Compound, Theory, r_W–S (new bond in product 1) [Å], Mayer bond order of the first product's new tungsten–sulfur bond, W Hirshfeld charge (first product) [e], r(H–C) for the bond formed in the second product [Å], BO_Mayer(H–C) of the new bond in product 2
the gas-phase protolysis WH2Cp2 + CH3SH → WH2(CH3S)Cp + CpH, ωB97X-D3(BJ), 2.28, 1.16, 0.19, 1.11, 0.92